r2SCAN+rVV10//rev-vdW-DF2 run on bond-breaking step MoOCl₄* → MoCl₄* + O* on silicon-precovered molybdenum (110), 10.7 Si nm⁻², 1.12 nm² cell (remark: the same calculation in rev-vdW-DF2 missed its lab check on clean surfaces' barriers; the surface itself rearranges; an adsorbed state may be short-lived; it may split as it lands; a ligand has nearly left the adsorbed molecule) finished: reaction barrier measured from the adsorbed reactant = 0.35 eV
RPBE//rev-vdW-DF2 run on reaction Co(iPr-dad)2* → Co(iPr-dad)* + iPr-dad* on Si-terminated CoSi2(111), iPr-dad: 1,4-diisopropyl-1,4-diazabutadiene (remark: DFT didn't follow the whole path; the reactant is unbound in this method, so this means little) finished: reaction barrier measured from the adsorbed reactant = 0.52 eV
rev-vdW-DF2 run on TiCl₄(ads) → TiCl₃(ads) + Cl(ads) on C54-TiSi₂(131) (Si/Ti termination, a < b < c) (remark: this method missed its lab check; the saddle has no imaginary mode on a rigid slab; it probably has a faster way to split) finished: reaction barrier measured from the adsorbed reactant = 0.14 eV, saddle-point energy with respect to the gaseous reactant = -3.15 eV
RPBE//rev-vdW-DF2 run on dissociation of adsorbed CO₂ into adsorbed CO and an adsorbed O atom on Si-terminated MnP-type RhSi(011) (axes b < a < c) finished: reaction barrier measured from the adsorbed reactant = 0.61 eV, saddle-point energy with respect to the gaseous reactant = 0.53 eV
rev-vdW-DF2 run on decomposition of adsorbed Rh(CH₃)F₅ to adsorbed RhF₅ and adsorbed CH₃ on Al/Rh-terminated RhAl(110) (remark: this method missed its lab check; the barrier may be far too high, as the path may not begin at the reactant's lowest pose; only an estimate, as no saddle converged) finished: reaction barrier measured from the adsorbed reactant = 0.51 eV
RPBE//rev-vdW-DF2 run on decomposition of surface-bound NH₃ to surface-bound NH₂ and hydrogen adatom on Ir(111) finished: reaction barrier measured from the adsorbed reactant = 1.38 eV, saddle-point energy with respect to the gaseous reactant = 0.64 eV
RPBE//rev-vdW-DF2 run on elementary step cyclo[CCHCHCHCH]_ads → CHCHCHCCH_ads at the Hf/N-terminated HfN(100) surface (remark: the program warned about an electronic state) finished: reaction barrier measured from the adsorbed reactant = 2.01 eV
rev-vdW-DF2 run on decomposition of surface-bound CH₃C(CH)NC to surface-bound CH₃C(C)NC and hydrogen adatom on Ni(111) (remark: this method missed its lab check) finished: reaction barrier measured from the adsorbed reactant = 0.37 eV
RPBE//rev-vdW-DF2 run on the reaction CFC(O)O* → CC(O)O* + F* on Rh(211) finished: reaction barrier measured from the adsorbed reactant = 0.51 eV
RPBE//rev-vdW-DF2 run on reaction AlH(acac)* → AlH* + acac* on Al-terminated θ-CuAl2(001), acac: acetylacetonate (remark: the surface itself rearranges) finished: reaction barrier measured from the adsorbed reactant = 0.83 eV
optB88-vdW//rev-vdW-DF2 run on the reaction Mo(C6H6)* → Mo(cyclo[CCHCHCHCHCH])* + H* on Si-terminated tetragonal MoSi2(112) (remark: the same calculation in rev-vdW-DF2 missed its lab check) finished: reaction barrier measured from the adsorbed reactant = 1.93 eV
RPBE//rev-vdW-DF2 run on decomposition of surface-bound CCHCHO to surface-bound CCHCO and hydrogen adatom on Ru(0001) finished: reaction barrier measured from the adsorbed reactant = 0.50 eV
optB88-vdW//rev-vdW-DF2 run on surface dissociation step AlF₂I* + * → AlFI* + F* on Al/Co-terminated CoAl(110) (remark: the same calculation in rev-vdW-DF2 missed its lab check; a pose with a barely broken bond is lower) finished: reaction barrier measured from the adsorbed reactant = 0.64 eV
rev-vdW-DF2 run on decomposition of adsorbed CH₃NCH to adsorbed CH₃N and adsorbed CH on Al/Ni-terminated NiAl(110) (remark: this method missed its lab check) finished: reaction barrier measured from the adsorbed reactant = 1.03 eV
rev-vdW-DF2 run on the reaction Nb(CO)* → Nb* + CO* on Si-terminated NbSi2(10-12) (remark: this method missed its lab check; the surface itself rearranges) finished: reaction barrier measured from the adsorbed reactant = 0.82 eV
RPBE//rev-vdW-DF2 run on surface dissociation step SiCl₂CH₂CHCH₂* + * → SiClCH₂CHCH₂* + Cl* on Co/Si-terminated CoSi(100) finished: reaction barrier measured from the adsorbed reactant = 0.55 eV
optB88-vdW//rev-vdW-DF2 run on elementary step SiIOH* → SiOH* + I* on the Ru/Si-terminated (110) surface of RuSi in the CsCl structure type (remark: the same calculation in rev-vdW-DF2 missed its lab check) finished: reaction barrier measured from the adsorbed reactant = 0.10 eV
r2SCAN+rVV10//rev-vdW-DF2 run on the reaction Al(CH3CH(CH3)O)(C2H5)* → Al(CH3CH(CH3)O)* + C2H5* on Al-terminated Al3Ti(110) (remark: the same calculation in rev-vdW-DF2 missed its lab check; the top lies below the separated reactants or products) finished: reaction barrier measured from the adsorbed reactant = 0.91 eV
optB88-vdW//rev-vdW-DF2 run on reaction Ti(N(CH3)2)2CpN* → Ti(N(CH3)2)CpN* + N(CH3)2* on N/Ti-terminated TiN(100) (remark: the same calculation in rev-vdW-DF2 missed its lab check; the saddle has no imaginary mode on a rigid slab; the barrier may be too low, as DFT didn't follow the whole path) finished: reaction barrier measured from the adsorbed reactant = 0.45 eV
optB88-vdW//rev-vdW-DF2 run on the reaction Ir(C2H4)2(Cp)* → Ir(cyclo[CCHCHCHCH])(C2H4)2* + H* on Al/Ir-terminated IrAl(110) (remark: the same calculation in rev-vdW-DF2 missed its lab check) finished: reaction barrier measured from the adsorbed reactant = 0.16 eV, saddle-point energy with respect to the gaseous reactant = -0.55 eV
RPBE//rev-vdW-DF2 run on fragmentation of surface-bound Ni(CO)₄ into Ni(CO)₃ and CO adsorbates on NiSi(010) (Ni and Si in the terminating layer, unit cell edges b < a < c) (remark: it probably has a faster way to split) finished: reaction barrier measured from the adsorbed reactant = 0.18 eV, saddle-point energy with respect to the gaseous reactant = 0.19 eV
optB88-vdW//rev-vdW-DF2 run on breakup of surface-bound TaNBr into surface-bound TaBr and N fragments on (101̄1)-oriented, N-terminated epsilon-phase TaN (remark: the same calculation in rev-vdW-DF2 missed its lab check; the saddle has no imaginary mode on a rigid slab) finished: reaction barrier measured from the adsorbed reactant = 1.33 eV
optB88-vdW//rev-vdW-DF2 run on PF* → F* + P* on the Si-terminated PtSi(011) surface (b < a < c setting) (remark: the same calculation in rev-vdW-DF2 missed its lab check) finished: reaction barrier measured from the adsorbed reactant = 0.34 eV
optB88-vdW//rev-vdW-DF2 run on formation of Al* and H* from AlH* on a RuAl(100) slab with Al termination (remark: the same calculation in rev-vdW-DF2 missed its lab check) finished: reaction barrier measured from the adsorbed reactant = 0.61 eV
RPBE//rev-vdW-DF2 run on decomposition of surface-bound CH₃C(CH₃)NH to surface-bound CH₃C(CH₃)N and hydrogen adatom on W(110) finished: reaction barrier measured from the adsorbed reactant = 0.63 eV, saddle-point energy with respect to the gaseous reactant = -0.38 eV
rev-vdW-DF2 run on SiClN(CH₃)₂* → SiN(CH₃)₂* + Cl* on the Si-terminated Mo₅Si₃(110) surface (remark: this method missed its lab check) finished: reaction barrier measured from the adsorbed reactant = 0.51 eV
rev-vdW-DF2 run on decomposition of surface-bound CH₃CHCH₂ to surface-bound CH₃CCH₂ and hydrogen adatom on Co(0001) (remark: this method missed its lab check) finished: reaction barrier measured from the adsorbed reactant = 0.52 eV, saddle-point energy with respect to the gaseous reactant = -0.63 eV
RPBE//rev-vdW-DF2 run on the reaction SiCl3OCH3* → SiCl2OCH3* + Cl* on Si-terminated TaSi2(10-12) (remark: the reactant is unbound in this method, so this means little) finished: reaction barrier measured from the adsorbed reactant = 0.77 eV
rev-vdW-DF2 run on the reaction H2O* → OH* + H* on Pt(111) (remark: this method missed its lab check) finished: reaction barrier measured from the adsorbed reactant = 0.89 eV, saddle-point energy with respect to the gaseous reactant = 0.49 eV
RPBE//rev-vdW-DF2 run on the reaction Ti(CH3)CpCl2* → TiCpCl2* + CH3* on Al-terminated γ-TiAl(110) (remark: the barrier may be far too high, as the path may not begin at the reactant's lowest pose; DFT didn't follow the whole path) finished: reaction barrier measured from the adsorbed reactant = 0.40 eV
RPBE//rev-vdW-DF2 run on BBB_ads → B2_ads + B_ads on silicon-terminated tetragonal WSi₂(112) (remark: the surface itself rearranges; a lower path, on which other bonds change too, may exist; only an estimate, as no saddle converged) finished: reaction barrier measured from the adsorbed reactant = 1.18 eV